Q: What does MACE-MPA-0 (machine-learned potential) give for Ba5Zn4Ga (P4/mmm) (remark: without LO-TO splitting)?
A: The top zone-centre optical mode is 104 cm-1.

Q: What does DFT-r2SCAN give for ScNbPt2Sn2 (Pmn21) (remark: without LO-TO splitting)?
A: The top zone-centre optical mode is 262 cm-1.

Q: What does DFT-r2SCAN give for MnFe7 (I4/mmm) (remark: doubtful; without LO-TO splitting)?
A: The top zone-centre optical mode is 293 cm-1.

Q: What does PET-OMAD-S (machine-learned potential) give for Hf3WC4 (C2/m) (remark: without LO-TO splitting)?
A: The top zone-centre optical mode is 689 cm-1.

Q: What does DFT-PBEsol give for CaMnRuSi2 (I-4m2) (remark: without LO-TO splitting)?
A: The top zone-centre optical mode is 384 cm-1.

Q: What does PET-MAD-S 1.6 (machine-learned potential) give for Ti2Pt (I4/mmm) (remark: without LO-TO splitting)?
A: The top zone-centre optical mode is 338 cm-1.

Q: What does PET-OMat-S (machine-learned potential) give for PtAuAg2 (R-3m) (remark: without LO-TO splitting)?
A: The top zone-centre optical mode is 169 cm-1.

Q: What does MACE-MPA-0 (machine-learned potential) give for LiTlZnSe2 (C2/m) (remark: without LO-TO splitting)?
A: The top zone-centre optical mode is 353 cm-1.

Q: What does DFT-PBEsol give for TaNb2Si2 (P4/mbm) (remark: without LO-TO splitting)?
A: The top zone-centre optical mode is 474 cm-1.

Q: What does MACE-MPA-0 (machine-learned potential) give for Ti4Co (I4/m) (remark: without LO-TO splitting)?
A: The top zone-centre optical mode is 203 cm-1.

Task: estimate the DFT-PBEsol result for NbFe3Ga2 (P-3m1) (remark: without LO-TO splitting).
Answer: top zone-centre optical mode 291 cm-1

Q: What does PET-MAD-S 1.6 (machine-learned potential) give for Sc3PdGa2 (P4/mmm) (remark: without LO-TO splitting)?
A: The top zone-centre optical mode is 226 cm-1.

Q: What does DFT-PBEsol give for Sc5SiS5 (C2/m) (remark: without LO-TO splitting)?
A: The top zone-centre optical mode is 391 cm-1.

Q: What does DFT-PBEsol give for BaGaTaO5 (C2/c) (remark: without LO-TO splitting)?
A: The top zone-centre optical mode is 887 cm-1.

Q: What does DFT-PBEsol give for KAg2PSe4 (I-42m) (remark: without LO-TO splitting)?
A: The top zone-centre optical mode is 398 cm-1.

Q: What does DFT-PBEsol give for TiNbCAs (P-6m2) (remark: without LO-TO splitting)?
A: The top zone-centre optical mode is 607 cm-1.

Task: estimate the PET-MAD-S 1.6 (machine-learned potential) result for HfZrSn2S8 (I-4m2) (remark: without LO-TO splitting).
Answer: top zone-centre optical mode 427 cm-1

Task: estimate the MACE-MPA-0 (machine-learned potential) result for SrRh2As2 (P21/c) (remark: without LO-TO splitting).
Answer: top zone-centre optical mode 211 cm-1

Task: estimate the PET-OMat-S (machine-learned potential) result for La6RhCo2 (P-31m) (remark: without LO-TO splitting).
Answer: top zone-centre optical mode 146 cm-1

Task: estimate the MACE-MPA-0 (machine-learned potential) result for Cu7GaSi2 (I4/mmm) (remark: without LO-TO splitting).
Answer: top zone-centre optical mode 325 cm-1

Task: estimate the PET-OMat-S (machine-learned potential) result for HfZrAsP (P-6m2) (remark: without LO-TO splitting).
Answer: top zone-centre optical mode 374 cm-1

Task: estimate the PET-OMat-S (machine-learned potential) result for SrGeN2 (I-42d) (remark: without LO-TO splitting).
Answer: top zone-centre optical mode 730 cm-1

Q: What does SevenNet-0 (machine-learned potential) give for CrCo3 (I4/mmm) (remark: without LO-TO splitting)?
A: The top zone-centre optical mode is 224 cm-1.

Task: estimate the rVV10 result for InGaS2Se (Cmc21) (remark: without LO-TO splitting).
Answer: top zone-centre optical mode 353 cm-1

Q: What does MACE-MPA-0 (machine-learned potential) give for MgAc2O4 (I4/mmm) (remark: without LO-TO splitting)?
A: The top zone-centre optical mode is 621 cm-1.

Task: estimate the SevenNet-0 (machine-learned potential) result for WPd8 (I4/mmm) (remark: without LO-TO splitting).
Answer: top zone-centre optical mode 195 cm-1

Task: estimate the DFT-PBEsol result for Y5SnSe4 (I4/m) (remark: without LO-TO splitting).
Answer: top zone-centre optical mode 232 cm-1

Task: estimate the PET-MAD-S 1.6 (machine-learned potential) result for Li3BrI2 (Imm2) (remark: without LO-TO splitting).
Answer: top zone-centre optical mode 331 cm-1

Q: What does PET-OMat-S (machine-learned potential) give for PdAuNiSn2 (P3m1) (remark: without LO-TO splitting)?
A: The top zone-centre optical mode is 198 cm-1.

Q: What does DFT-PBEsol give for Mn5Ge (Cmmm) (remark: doubtful; without LO-TO splitting)?
A: The top zone-centre optical mode is 311 cm-1.

Q: What does MACE-MPA-0 (machine-learned potential) give for HfRuNiSi2 (I-4m2) (remark: without LO-TO splitting)?
A: The top zone-centre optical mode is 476 cm-1.

Q: What does PET-MAD-S 1.6 (machine-learned potential) give for Ta2MoO6 (P42/mnm) (remark: without LO-TO splitting)?
A: The top zone-centre optical mode is 851 cm-1.